First-principles data

At the HISS level, the N_O defect in a-Ga-Zn-O (Ga/Zn = 5/1) (remark: a learned potential made the glass; not checked against measurements, and a related check on crystals missed; a single hole may be bound too weakly) shows a std. dev. of the charge-state transition level ε(+1/0) over sites of 0.51 eV, a std. dev. of the charge-state transition level ε(0/-1) over sites of 0.26 eV, a site-to-site standard deviation of the charge transition level ε(+1/0) relative to the VBM of 0.50 eV and a site-to-site standard deviation of the charge transition level ε(0/-1) relative to the VBM of 0.31 eV.
At the r2SCAN+rVV10 level, Zn/F co-substituted anatase TiO₂ with 1 Zn on the Ti sublattice and 2 F on the O sublattice per 16 f.u. (most stable of the configurations tested, unstressed P4̄m2 structure) (remark: not checked against measurements) shows a Zn-site ECoN of 5.5, a maximum displacement d_max of Zn from its ideal site of 0.00 Å, a maximum displacement d_max of O from its ideal site of 0.12 Å and a maximum displacement d_max of F from its ideal site of 0.25 Å.
According to PBE0-D3(BJ)/SMD//B3LYP-D4, the Si-O bond-breaking step in wet etching of Zr silicate by aqueous H₃PO₄ (cluster model SiF₃-OZr(OH)₃) (1 M etchant, 3 more waters treated explicitly, associative channel) (remark: this method missed its lab check; rough, as its top isn't a saddle; the metal has fewer neighbors than in many solids, so may react far more easily than its film; the metal may hold too few waters; forms with a further bridge, which can be much lower, were left out) has a free energy of activation ΔG_act (25 °C, max. rise from reactants or any prior minimum) of 58.8 kJ/mol and a log₁₀(k_TST/s⁻¹) per bond (25 °C, [etchant] = 1 M) of 2.5.
According to r2SCAN on HSE06 geometries, a Ge–Ge defect pair (GeLa–GeLa) in hexagonal La₂O₃ (space group P3̄m1) (charge -1, spin 1/2, about C1 symmetry, nucleus: Ge with 3 O at 1.78 to 1.82 Å, part of the defect and with the most spin) (remark: this charge is never the stable one; the isotropic part lacks core polarization) has an a_iso(⁷³Ge) of -502 MHz and an anisotropic ⁷³Ge hyperfine coupling constant b (A∥ = a + 2b) of -18.9 MHz.
According to LC-ωPBE-D3(BJ)/SMD//B3LYP-D4, the aqueous-phase reaction of HF, with H₃O⁺, on Ge(OH)₃-F that breaks its Ge-F bond (associative mechanism, 3 additional explicit waters, preformed etchant complex at 1 mol/L) (remark: this method missed its lab check) has a Δ‡G at 25 °C (greatest increase from the reactants or any preceding local minimum, counting those off the path) of 41.1 kJ/mol and a common logarithm of the transition-state theory (TST) rate per bond per second with 1 molar pre-associated etchant at 25 °C of 5.6.
According to r²SCAN, an In atom (bonded to 5 O; 3.23 Å from the defect) at interstitial H (charge -1; as a hydroxyl; nearest metals In at 2.6 Å, In at 2.6 Å, In at 2.9 Å, In at 3.2 Å and In at 3.5 Å) in amorphous ternary oxide containing indium and gallium in a mole ratio of 3 to 1 (remark: not checked against measurements; a learned potential made the glass; metals trap two of the electrons, and in HSE06 such forms are almost never as stable as charge +1; without the cell's charged background, about 0.2 eV higher per unit of positive charge; with the core hole its sign may differ) has an In 1s binding energy shift in the initial-state approximation, relative to the In mean in the pristine film of -0.06 eV and a change in the atom's initial-state In 1s binding energy on introducing the defect of -0.04 eV.
According to HISS, tungsten on the zinc site with added hydrogen near the interface of a-HfO₂ on a-InGaZn₄O₇ (2.7 angstroms inside the InGaZn₄O₇ (amorphous) from interface 1) (remark: one site in one model; includes a wider rearrangement of the stack; an unsure charge correction; its depth differs with its charge; not checked against measurements) has a defect passivation energy, H₂ molecule reference, mid-gap Fermi level of amorphous InGaZn₄O₇ (negative = energy released) of -1.36 eV.
At the optB86b-vdW on r2SCAN geometries level, Pt diffusing by the vacancy mechanism in tetragonal Ti₂CN (space group I4₁/amd) (ordered alloy, substitutional on the Ti site, paired with a Ti vacancy) (remark: not checked against measurements; activation energies built on it missed their lab check) shows an Em (3D) of 3.79 eV and a highest saddle-point energy for solute jumps, relative to the most stable solute–vacancy pair of 1.79 eV.